Relaxed structures from a DFT study of interstitial O near the interface of Al2SiO5 on GaN(0001)

They can include metastable forms and reference structures, such as a clean host or a free molecule. Learned potentials proposed many of the starting structures, and made any amorphous part.

A periodic cell (Al30Ga75H4N75O77Si15, charge -1, net moment 1 μB), relaxed in r2SCAN:
276
Lattice="11.4785 0 0 -0.4415 11.47 0 0.5053 -0.5656 23.5528" pbc="T T T"
N 3.66 0.964 0.029
N 11.177 4.783 0.01
N 7.24 8.618 0.045
N 1.018 10.158 0.013
N 9.424 10.91 0.044
N 0.606 1.735 0.08
N 10.278 7.872 0.101
N 2.763 4.021 0.157
N 8.098 5.591 0.188
N 4.982 6.322 0.305
Ga 8.516 0.77 0.449
Ga 5.46 1.529 0.435
Ga 3.563 7.59 0.526
Ga 5.848 9.85 0.529
Ga 2.836 10.598 0.549
Ga 10.75 3.014 0.619
Ga 7.653 3.747 0.554
Ga 1.418 5.307 0.645
Ga -0.283 11.45 0.65
Ga 2.333 2.239 0.713
Ga 4.536 4.495 0.662
Ga 9.895 6.033 0.682
Ga 6.777 6.876 0.684
Ga 0.588 8.363 0.653
Ga 8.944 9.141 0.698
N 5.442 1.477 2.446
N 8.504 0.706 2.464
N 7.63 3.755 2.537
N 3.627 7.583 2.545
N 5.862 9.901 2.512
N 2.785 10.645 2.534
N 0.128 -0.063 2.6
N 2.346 2.22 2.648
N 10.731 2.995 2.6
N 4.552 4.515 2.617
N 1.451 5.31 2.61
N 9.852 6.066 2.632
N 6.748 6.84 2.638
N 0.582 8.36 2.595
N 8.963 9.13 2.628
Ga 6.751 0.208 3.141
Ga 3.692 0.944 3.181
Ga 0.569 1.718 3.233
Ga 8.953 2.478 3.16
Ga 5.88 3.235 3.182
Ga 2.774 4.019 3.221
Ga 11.169 4.775 3.228
Ga 8.071 5.537 3.204
Ga 4.965 6.321 3.198
Ga 1.892 7.08 3.24
Ga 10.291 7.853 3.237
Ga 7.179 8.635 3.212
Ga 4.098 9.368 3.164
Ga 1.028 10.148 3.213
Ga 9.387 10.928 3.199
N 6.744 0.192 5.121
N 8.95 2.472 5.131
N 5.859 3.238 5.141
N 4.092 9.363 5.138
N 3.665 0.939 5.152
N 0.569 1.704 5.193
N 2.767 4.003 5.179
N 11.167 4.769 5.18
N 8.065 5.535 5.164
N 4.963 6.307 5.156
N 1.887 7.076 5.19
N 10.287 7.849 5.189
N 7.177 8.613 5.168
N 1.014 10.137 5.175
N 9.393 10.903 5.159
Ga 11.598 -0.078 5.819
Ga 8.508 0.698 5.78
Ga 5.419 1.46 5.779
Ga 2.34 2.214 5.806
Ga 10.714 2.98 5.782
Ga 7.626 3.741 5.771
Ga 4.535 4.52 5.782
Ga 1.453 5.284 5.805
Ga 9.84 6.049 5.776
Ga 6.728 6.816 5.775
Ga 3.659 7.587 5.803
Ga 0.576 8.361 5.823
Ga 8.945 9.12 5.794
Ga 5.845 9.881 5.788
Ga 2.78 10.631 5.813
N 8.517 0.685 7.737
N 5.401 1.463 7.729
N 10.716 2.972 7.736
N 7.619 3.731 7.727
N 4.519 4.514 7.737
N 9.845 6.039 7.722
N 6.715 6.801 7.73
N 11.583 -0.095 7.79
N 2.327 2.201 7.783
N 1.453 5.278 7.754
N 3.657 7.574 7.753
N 0.584 8.364 7.779
N 8.94 9.097 7.752
N 5.833 9.869 7.75
N 2.768 10.618 7.785
Ga 6.736 0.197 8.337
Ga 8.064 5.533 8.306
Ga 3.662 0.923 8.416
Ga 0.544 1.695 8.391
Ga 8.956 2.471 8.37
Ga 5.838 3.249 8.366
Ga 2.767 4.001 8.398
Ga 11.165 4.755 8.351
Ga 4.95 6.285 8.405
Ga 1.901 7.062 8.394
Ga 10.289 7.826 8.353
Ga 7.164 8.584 8.367
Ga 4.078 9.332 8.449
Ga 9.368 10.867 8.422
Ga 1.01 10.144 8.466
N 8.077 5.535 10.234
N 6.731 0.217 10.256
N 8.965 2.478 10.331
N 5.822 3.259 10.315
N 11.172 4.736 10.3
N 1.897 7.05 10.327
N 10.316 7.802 10.289
N 7.144 8.56 10.315
N 3.662 0.909 10.389
N 0.522 1.68 10.357
N 2.746 3.993 10.371
N 4.928 6.256 10.364
N 4.068 9.291 10.419
N 9.326 10.839 10.408
N 0.997 10.173 10.472
Ga 9.841 6.026 10.837
Ga 5.433 1.455 10.939
Ga 2.302 2.19 10.9
Ga 7.609 3.776 10.854
Ga 1.431 5.292 10.949
Ga 6.714 6.761 10.884
Ga 0.584 8.328 10.934
Ga 5.852 9.883 10.907
Ga 11.507 -0.076 11.046
Ga 8.456 0.701 10.953
Ga 10.717 2.985 10.981
Ga 8.922 8.999 11
Ga 4.506 4.501 11.054
Ga 3.627 7.503 11.144
Ga 2.817 10.596 11.146
H 9.027 8.574 12.467
O 5.973 10.424 12.602
O 7.587 3.78 12.703
O 9.783 5.63 12.67
O 6.767 6.299 12.653
O 0.954 8.267 12.727
O 8.384 1.055 12.817
O 5.505 1.787 12.806
O 2.271 2.007 12.767
O 1.141 5.441 12.835
O 11.125 0.327 12.902
O 11.129 3.105 12.89
O 4.146 4.129 12.912
O 3.529 7.008 12.92
O 3.238 10.556 12.94
Al 7.163 2.22 13.444
Al 11.114 4.785 13.482
Al 8.182 5.396 13.473
Al 0.64 1.725 13.564
Al 3.912 2.188 13.572
Al 9.532 0.125 13.85
Al 2.138 6.54 13.831
O 8.133 10.049 13.952
Si 6.442 10.05 14.064
Al 6.315 6.995 14.248
Si 0.559 8.809 14.189
Si 4.252 4.709 14.463
O 8.102 6.99 14.518
O 5.887 8.608 14.485
O 10.488 8.879 14.454
Si 2.853 10.812 14.473
O 1.346 10.163 14.576
O 3.561 0.922 14.772
Al 8.828 8.571 14.759
O 8.749 4.476 14.853
O 5.467 5.621 14.874
O 1.144 7.476 15.029
O 7.237 2.307 15.127
O 4.244 3.177 15.088
O 2.815 5.269 15.098
O 0.897 1.666 15.214
O 11.19 5.205 15.238
O 6.06 11.093 15.199
O 9.735 0.715 15.414
O 3.554 10.269 15.903
Si 9.751 4.746 16.021
O 8.402 9.004 16.338
Al 11.534 6.744 16.392
Al 3.93 2.145 16.547
Si 6.83 2.346 16.636
Al 5.19 10.957 16.692
Al 1.146 1.252 16.846
O 5.495 1.374 16.873
O 9.973 3.429 16.911
Al 2.397 4.657 16.936
O 9.686 6.162 16.878
Al 9.508 1.089 17.028
O 0.775 10.832 17.075
O 6.525 3.788 17.23
O 11.17 8.256 17.173
O 1.295 3.278 17.273
O 2.841 1.058 17.363
O 1.406 6.084 17.371
O 6.648 6.888 17.537
Al 2.617 10.684 17.456
O 3.852 3.737 17.592
O 3.886 6.794 17.569
O 7.897 1.588 17.65
Si 8.066 9.591 17.75
O 6.479 10.092 17.785
Si 0.358 9.481 17.914
O 11.107 1.363 18.037
O 8.923 10.993 18.034
Al 11.246 3.228 18.121
Al 8.35 6.808 18.061
O 1.968 9.026 18.141
O 4.184 10.764 18.263
Si 5.283 6.974 18.369
Al 2.385 7.276 18.356
Al 5.403 3.986 18.533
O 8.41 8.422 18.801
O 8.6 5.53 19.223
O 11.1 9.997 19.215
O 5.343 5.584 19.334
O 5.022 8.285 19.331
Al 5.415 10.068 19.28
Al 10.532 -0.107 19.351
O 9.156 2.86 19.445
O 11.12 4.443 19.364
Al 7.653 1.816 19.56
O 6.168 2.871 19.749
Si 9.526 4.412 19.839
O 7.086 0.149 20.037
O 2.127 6.824 19.97
O 9.836 0.603 20.721
O 5.353 10.005 21.111
Al 5.577 5.733 21.152
O 1.404 -0.429 21.291
O 2.907 1.817 21.334
O 11.604 2.443 21.315
O 2.114 4.552 21.346
O 9.379 7.22 21.346
O 2.889 9.079 21.293
O 7.966 9.692 21.302
O 7.787 2.22 21.376
O 9.82 4.18 21.447
O 6.248 7.381 21.398
Al 9.695 2.199 21.492
Si 6.493 3.285 21.531
O 4.882 3.972 21.481
O 7.073 4.806 21.509
O 0.37 6.087 21.536
Si 2.277 6.23 21.464
Al 4.567 8.377 21.479
O 0.217 8.611 21.458
Si 6.798 10.763 21.464
Al 11.694 4.25 21.575
O 3.979 6.553 21.552
Al 1.345 1.228 21.745
Al 7.862 7.999 21.68
Al 3.309 3.366 21.846
Si 1.467 9.604 21.777
Si 10.856 7.323 21.903
H 4.023 0.48 22.568
H 9.942 10.301 22.573
H 8.586 5.04 22.715
N 7.239 -0.329 23.229
N 6.35 2.78 23.378
N 2.291 6.514 23.391
N 9.526 1.971 23.454
N 4.618 8.746 23.468

A periodic cell (Al30Ga75H4N75O77Si15), relaxed in r2SCAN:
276
Lattice="11.4785 0 0 -0.4415 11.47 0 0.5053 -0.5656 23.5528" pbc="T T T"
N 3.585 0.922 0.031
N 0.448 1.703 0.11
N 2.697 3.963 0.095
N 8.084 5.557 0.087
N 10.295 7.852 0.057
N 7.255 8.616 0.051
N 9.388 10.884 0.073
Ga 8.463 0.732 0.502
Ga 5.383 1.483 0.512
Ga 3.666 7.516 0.549
Ga 7.567 3.738 0.555
Ga 4.512 4.504 0.591
Ga 1.421 5.298 0.635
Ga 9.883 6.02 0.621
Ga 6.715 6.832 0.634
Ga 0.605 8.354 0.621
Ga 5.867 9.841 0.579
Ga 2.815 10.541 0.56
Ga 2.24 2.194 0.701
Ga 10.666 3.032 0.678
Ga 8.957 9.092 0.725
Ga -0.309 11.381 0.693
N 8.477 0.692 2.483
N 5.401 1.442 2.487
N 7.598 3.744 2.521
N 3.628 7.555 2.535
N 5.856 9.881 2.537
N 2.764 10.612 2.533
N 2.298 2.192 2.623
N 10.684 2.991 2.616
N 4.514 4.497 2.558
N 1.432 5.296 2.585
N 9.831 6.046 2.577
N 6.731 6.813 2.588
N 0.574 8.336 2.566
N 8.957 9.104 2.639
N -0.335 11.378 2.621
Ga 6.723 0.188 3.176
Ga 3.647 0.917 3.193
Ga 0.529 1.7 3.245
Ga 8.908 2.471 3.185
Ga 5.836 3.227 3.169
Ga 2.754 3.998 3.201
Ga 11.147 4.776 3.225
Ga 8.053 5.528 3.187
Ga 4.956 6.285 3.178
Ga 1.89 7.066 3.227
Ga 10.289 7.823 3.227
Ga 7.168 8.595 3.21
Ga 4.085 9.34 3.172
Ga 1.012 10.115 3.225
Ga 9.363 10.903 3.22
N 6.727 0.183 5.136
N 8.925 2.465 5.139
N 5.838 3.231 5.127
N 8.054 5.526 5.145
N 4.954 6.29 5.135
N 4.077 9.351 5.138
N 3.636 0.928 5.153
N 0.541 1.696 5.194
N 2.748 3.99 5.158
N 11.15 4.763 5.168
N 1.875 7.064 5.174
N 10.277 7.832 5.175
N 7.165 8.594 5.161
N 0.995 10.121 5.176
N 9.372 10.893 5.168
Ga 11.58 -0.09 5.827
Ga 8.489 0.689 5.797
Ga 5.396 1.455 5.778
Ga 2.315 2.208 5.808
Ga 10.692 2.979 5.788
Ga 7.601 3.739 5.772
Ga 4.515 4.51 5.775
Ga 1.438 5.274 5.797
Ga 9.823 6.041 5.779
Ga 6.715 6.801 5.771
Ga 3.649 7.568 5.794
Ga 0.564 8.343 5.825
Ga 8.934 9.102 5.794
Ga 5.835 9.866 5.788
Ga 2.761 10.617 5.817
N 8.502 0.686 7.746
N 5.386 1.463 7.726
N 10.699 2.978 7.739
N 7.603 3.734 7.725
N 4.506 4.512 7.728
N 1.44 5.276 7.744
N 9.834 6.039 7.722
N 6.707 6.798 7.722
N 3.649 7.562 7.74
N 8.935 9.094 7.748
N 5.83 9.869 7.741
N 11.57 -0.097 7.793
N 2.308 2.204 7.779
N 0.573 8.357 7.779
N 2.752 10.614 7.782
Ga 6.719 0.197 8.344
Ga 8.055 5.535 8.312
Ga 3.644 0.923 8.405
Ga 0.525 1.696 8.392
Ga 8.939 2.474 8.375
Ga 5.824 3.249 8.365
Ga 2.756 4.006 8.393
Ga 11.156 4.761 8.359
Ga 4.947 6.281 8.404
Ga 1.894 7.057 8.392
Ga 10.278 7.824 8.363
Ga 7.158 8.581 8.362
Ga 4.074 9.325 8.423
Ga 9.353 10.866 8.428
Ga 0.993 10.137 8.469
N 8.075 5.549 10.239
N 6.713 0.227 10.267
N 8.948 2.489 10.336
N 5.814 3.266 10.312
N 11.169 4.755 10.311
N 1.9 7.052 10.325
N 10.309 7.812 10.3
N 7.145 8.568 10.302
N 3.64 0.916 10.374
N 0.503 1.692 10.357
N 2.744 4.006 10.364
N 4.939 6.259 10.365
N 4.073 9.295 10.375
N 9.311 10.854 10.41
N 0.98 10.169 10.485
Ga 5.404 1.465 10.937
Ga 2.288 2.205 10.88
Ga 7.598 3.794 10.852
Ga 9.834 6.04 10.857
Ga 6.719 6.779 10.894
Ga 0.583 8.32 10.941
Ga 5.845 9.883 10.895
Ga 11.489 -0.065 11.05
Ga 8.441 0.712 10.964
Ga 10.698 3.006 10.976
Ga 1.434 5.299 10.966
Ga 8.911 9.014 11.01
Ga 4.501 4.508 11.052
Ga 3.64 7.523 11.12
Ga 2.817 10.592 11.099
H 9.015 8.632 12.485
O 6.017 10.352 12.603
O 2.234 2.098 12.741
O 7.571 3.831 12.701
O 9.794 5.678 12.705
O 6.838 6.407 12.683
O 0.951 8.166 12.749
O 8.354 1.086 12.834
O 5.456 1.819 12.797
O 11.095 0.375 12.905
O 11.094 3.159 12.881
O 4.159 4.166 12.927
O 1.188 5.443 12.871
O 3.566 7.076 12.9
O 3.32 10.45 12.859
Al 7.114 2.261 13.408
Al 0.618 1.787 13.509
Al 11.136 4.83 13.496
Al 8.192 5.43 13.505
Al 3.865 2.246 13.597
Al 2.153 6.648 13.8
Al 9.515 0.181 13.884
O 8.148 10.091 14.001
Si 6.462 10.081 14.089
Si 0.551 8.817 14.174
Al 6.354 7.045 14.289
O 1.344 10.198 14.41
Si 2.877 10.799 14.351
Si 4.277 4.764 14.464
O 10.493 8.901 14.467
O 3.453 0.897 14.633
O 8.131 7.037 14.623
O 5.944 8.655 14.62
O 8.75 4.473 14.876
O 5.559 5.603 14.859
Al 8.839 8.637 14.853
O 7.12 2.398 15.08
O 4.095 3.245 15.142
O 2.946 5.507 15.121
O 1.148 7.535 15.078
O 6.495 -0.278 15.157
O 0.788 1.772 15.182
O 11.183 5.244 15.276
O 9.744 0.745 15.468
O 3.565 10.276 15.801
Si 9.749 4.747 16.039
Al 0.091 6.752 16.432
O 8.603 9.251 16.416
Al 1.06 0.874 16.57
Si 6.686 2.424 16.575
Al 5.177 11.068 16.636
Al 3.66 2.382 16.743
O 5.32 1.503 16.841
O 0.711 10.621 16.814
O 10.085 3.36 16.868
Al 9.503 1.362 17.011
O 1.735 3.527 17.009
Al 2.755 5.04 16.993
O 9.674 6.093 16.974
O 6.613 3.874 17.23
O 2.694 0.978 17.285
O 11.081 8.167 17.338
Al 2.643 10.626 17.334
O 1.444 6.193 17.446
O 7.786 1.591 17.525
Al 11.682 3.258 17.741
O 4.005 3.874 17.746
O 3.883 6.611 17.735
O 6.695 6.791 17.734
Si 8.135 9.701 17.838
O 6.517 10.115 17.762
O 11.299 1.402 17.899
Si 0.357 9.433 17.874
O 1.982 9.005 17.97
Al 8.418 6.737 18.232
O 4.193 10.766 18.176
O 9.369 -0.289 18.254
Si 5.32 6.88 18.548
Al 2.398 7.344 18.471
Al 5.559 4.053 18.598
O 8.438 8.445 18.827
O 11.272 4.117 19.192
Al 5.413 10.062 19.222
O 11.292 10.193 19.168
Al 10.768 0.132 19.263
O 8.785 5.326 19.297
Al 7.52 1.695 19.374
O 4.993 8.276 19.354
O 9.109 2.565 19.486
O 6.176 2.776 19.642
O 5.412 5.553 19.559
Si 9.716 4.107 19.695
O 7.045 0.049 19.94
O 2.109 6.947 20.087
O 2.508 9.472 20.287
O 10.636 0.91 20.904
O 5.354 10 21.105
O 1.372 2.601 21.323
O 10.081 3.819 21.32
O 2.342 4.721 21.317
O 9.389 7.295 21.294
O 8.039 9.869 21.338
O 1.63 -0.281 21.399
O 7.626 1.881 21.358
O 4.591 2.589 21.427
O 0.244 6.006 21.447
O 6.43 7.431 21.353
O 0.209 8.637 21.424
Al 9.393 2.144 21.532
Si 6.226 2.88 21.524
O 6.743 4.407 21.498
Al 5.73 5.804 21.513
Si 2.498 6.334 21.513
O 4.128 6.628 21.503
Al 4.8 8.341 21.524
Si 6.75 10.816 21.48
Al 0.437 4.245 21.578
O 3.033 8.921 21.585
Al 7.969 8.154 21.709
Si 1.469 9.641 21.672
Al 0.737 1.067 21.821
Al 3.031 3.193 21.805
Si 10.873 7.303 21.85
H 4.044 0.386 22.564
H 8.564 5 22.62
H 9.894 10.239 22.607
N 7.179 -0.348 23.263
N 9.459 1.942 23.433
N 6.311 2.674 23.427
N 2.343 6.519 23.362
N 11.691 4.184 23.525
N 5.506 5.694 23.532
N 4.663 8.71 23.494
N 1.502 9.58 23.519

A periodic cell (Al30Ga75H4N75O77Si15), relaxed in r2SCAN:
276
Lattice="11.4785 0 0 -0.4415 11.47 0 0.5053 -0.5656 23.5528" pbc="T T T"
N 7.232 8.61 0.037
N 1.002 10.151 0.017
N 3.607 0.965 0.094
N 0.485 1.664 0.053
N 2.696 3.963 0.091
N 8.082 5.557 0.081
N 10.28 7.843 0.066
N 9.388 10.871 0.073
Ga 8.467 0.721 0.495
Ga 5.428 1.506 0.52
Ga 3.636 7.539 0.532
Ga 7.584 3.74 0.553
Ga 4.511 4.52 0.58
Ga 1.416 5.304 0.629
Ga 9.882 6.004 0.615
Ga 6.696 6.829 0.618
Ga 0.584 8.345 0.645
Ga 5.845 9.837 0.557
Ga 2.819 10.562 0.589
Ga 2.229 2.212 0.729
Ga 10.697 3.001 0.65
Ga 8.934 9.081 0.716
Ga -0.324 11.382 0.71
N 8.474 0.689 2.479
N 5.407 1.454 2.492
N 7.601 3.744 2.518
N 3.618 7.567 2.529
N 5.847 9.886 2.525
N 2.29 2.204 2.646
N 10.695 2.981 2.596
N 4.513 4.502 2.551
N 1.43 5.301 2.581
N 9.831 6.041 2.572
N 6.724 6.813 2.577
N 0.564 8.341 2.581
N 8.948 9.102 2.634
N 2.759 10.627 2.554
N -0.342 11.383 2.631
Ga 6.722 0.187 3.175
Ga 3.648 0.931 3.204
Ga 8.913 2.47 3.174
Ga 5.838 3.239 3.172
Ga 2.754 4.01 3.206
Ga 11.146 4.769 3.217
Ga 8.049 5.532 3.181
Ga 4.948 6.294 3.17
Ga 1.885 7.07 3.229
Ga 10.278 7.821 3.228
Ga 7.157 8.597 3.201
Ga 4.081 9.346 3.175
Ga 1.006 10.121 3.236
Ga 9.354 10.899 3.222
Ga 0.525 1.701 3.263
N 6.724 0.185 5.134
N 8.926 2.466 5.131
N 5.836 3.236 5.128
N 8.05 5.528 5.14
N 4.949 6.294 5.13
N 4.074 9.355 5.14
N 3.635 0.934 5.16
N 0.539 1.697 5.205
N 2.747 3.996 5.162
N 11.147 4.762 5.163
N 1.871 7.067 5.176
N 10.272 7.833 5.176
N 7.159 8.597 5.155
N 0.991 10.125 5.184
N 9.368 10.893 5.169
Ga 11.575 -0.089 5.835
Ga 8.487 0.692 5.795
Ga 5.396 1.458 5.781
Ga 2.314 2.213 5.814
Ga 10.688 2.981 5.792
Ga 7.602 3.741 5.768
Ga 4.514 4.516 5.776
Ga 1.434 5.277 5.798
Ga 9.82 6.041 5.776
Ga 6.711 6.804 5.767
Ga 3.646 7.571 5.795
Ga 0.558 8.345 5.827
Ga 8.927 9.102 5.794
Ga 5.832 9.869 5.789
Ga 2.759 10.621 5.821
N 8.499 0.689 7.745
N 5.384 1.464 7.728
N 10.697 2.979 7.742
N 7.603 3.735 7.722
N 4.504 4.514 7.727
N 1.436 5.277 7.745
N 9.832 6.041 7.72
N 6.705 6.8 7.718
N 3.646 7.566 7.741
N 8.931 9.096 7.748
N 5.827 9.871 7.742
N 11.567 -0.096 7.799
N 2.306 2.206 7.784
N 0.569 8.36 7.781
N 2.749 10.616 7.786
Ga 6.718 0.198 8.346
Ga 8.052 5.537 8.309
Ga 3.642 0.923 8.412
Ga 0.523 1.698 8.397
Ga 8.936 2.475 8.377
Ga 5.823 3.25 8.363
Ga 2.754 4.007 8.394
Ga 11.153 4.762 8.36
Ga 4.946 6.284 8.402
Ga 1.891 7.06 8.391
Ga 10.275 7.826 8.365
Ga 7.155 8.582 8.362
Ga 4.072 9.329 8.428
Ga 9.349 10.868 8.429
Ga 0.992 10.139 8.475
N 8.073 5.55 10.236
N 6.711 0.227 10.269
N 8.947 2.49 10.338
N 5.813 3.266 10.309
N 11.167 4.756 10.312
N 1.897 7.055 10.324
N 10.306 7.814 10.302
N 7.143 8.569 10.302
N 3.637 0.914 10.382
N 0.502 1.692 10.361
N 2.741 4.005 10.363
N 4.938 6.26 10.361
N 4.071 9.299 10.38
N 9.308 10.856 10.409
N 0.979 10.171 10.491
Ga 5.403 1.466 10.936
Ga 2.287 2.205 10.887
Ga 7.597 3.795 10.851
Ga 9.83 6.041 10.856
Ga 6.717 6.78 10.892
Ga 0.581 8.322 10.945
Ga 5.844 9.884 10.9
Ga 8.439 0.713 10.968
Ga 10.698 3.005 10.979
Ga 4.501 4.508 11.048
Ga 1.433 5.301 10.961
Ga 8.908 9.017 11.011
Ga 11.485 -0.065 11.054
Ga 3.64 7.524 11.115
Ga 2.816 10.591 11.118
H 9.015 8.652 12.49
O 6.013 10.348 12.61
O 2.233 2.09 12.749
O 7.566 3.833 12.699
O 9.79 5.676 12.703
O 6.84 6.412 12.68
O 8.348 1.087 12.837
O 5.452 1.814 12.795
O 0.956 8.178 12.753
O 11.084 0.372 12.908
O 11.099 3.156 12.885
O 4.162 4.161 12.916
O 1.187 5.452 12.862
O 3.571 7.077 12.893
O 3.308 10.433 12.883
Al 7.108 2.263 13.406
Al 0.614 1.777 13.515
Al 11.139 4.831 13.486
Al 8.188 5.431 13.506
Al 3.866 2.237 13.605
Al 2.156 6.653 13.792
Al 9.502 0.185 13.896
O 8.136 10.094 14.019
Si 6.449 10.081 14.101
Si 0.549 8.819 14.182
Al 6.351 7.046 14.286
Si 4.28 4.761 14.45
O 1.329 10.207 14.434
Si 2.87 10.792 14.377
O 10.491 8.886 14.474
O 3.46 0.891 14.646
O 8.127 7.039 14.624
O 5.936 8.652 14.63
O 5.562 5.598 14.848
O 8.75 4.47 14.873
Al 8.834 8.637 14.862
O 7.094 2.404 15.076
O 4.087 3.249 15.138
O 2.95 5.51 15.098
O 1.157 7.537 15.077
O 6.469 -0.279 15.164
O 0.785 1.723 15.189
O 11.191 5.239 15.262
O 9.724 0.754 15.478
O 3.546 10.271 15.841
Si 9.758 4.746 16.027
Al 0.099 6.738 16.42
O 8.626 9.253 16.43
Al 1.05 0.813 16.57
Si 6.659 2.437 16.571
Al 5.601 -0.37 16.651
Al 3.609 2.397 16.749
O 5.292 1.52 16.842
O 10.11 3.359 16.848
O 0.751 10.568 16.866
Al 9.487 1.376 17.025
O 1.777 3.504 16.959
Al 2.782 5.042 16.967
O 9.685 6.101 16.951
O 6.596 3.892 17.213
O 2.677 0.969 17.3
O 1.458 6.173 17.414
O 11.142 8.134 17.369
Al 2.641 10.628 17.389
O 7.759 1.603 17.516
Al 0.241 3.235 17.699
O 3.883 6.588 17.678
O 6.705 6.772 17.725
O 4.001 3.874 17.759
Si 8.141 9.71 17.845
O 6.525 10.135 17.769
O 11.313 1.383 17.885
Si 0.367 9.406 17.95
Al 8.427 6.731 18.224
O 2.005 9.045 18.185
O 4.196 10.802 18.213
O 9.344 -0.263 18.254
Al 2.408 7.319 18.441
Si 5.311 6.886 18.509
Al 5.557 4.079 18.591
O 8.428 8.441 18.826
O 11.325 4.105 19.152
O 4.934 8.289 19.245
Al 5.422 10.04 19.206
O 11.179 10.151 19.176
Al 10.747 0.141 19.265
O 8.829 5.308 19.267
Al 7.561 1.73 19.376
O 9.179 2.543 19.392
O 5.374 5.579 19.549
O 6.235 2.84 19.644
Si 9.764 4.083 19.644
O 7.082 0.108 19.985
O 2.055 6.941 20.04
O 10.678 0.916 20.906
O 5.386 9.976 21.049
O 1.58 -0.443 21.213
O 7.702 2.017 21.336
O 1.424 2.566 21.297
O 10.121 3.802 21.276
O 2.312 4.736 21.315
O 9.37 7.282 21.304
O 6.347 7.501 21.334
O 2.909 9.025 21.339
O 8.056 9.86 21.34
O 4.643 2.776 21.39
Si 6.307 2.998 21.494
O 6.77 4.533 21.496
Al 5.673 5.881 21.494
O 0.257 6.005 21.464
Si 2.417 6.363 21.49
O 4.049 6.678 21.498
Al 4.593 8.437 21.526
O 0.229 8.604 21.45
Si 6.757 10.792 21.466
Al 9.459 2.139 21.558
Al 0.454 4.227 21.561
Al 0.848 0.984 21.748
Al 7.924 8.14 21.683
Al 3.034 3.23 21.801
Si 1.498 9.581 21.785
H 4.384 1.216 21.855
Si 10.856 7.293 21.858
O 3.945 0.397 22.186
H 8.545 5.006 22.613
H 9.901 10.229 22.607
N 7.181 -0.34 23.243
N 9.476 1.932 23.446
N 6.327 2.703 23.402
N 2.311 6.529 23.366
N 11.695 4.165 23.511
N 5.473 5.717 23.522
N 4.624 8.746 23.486
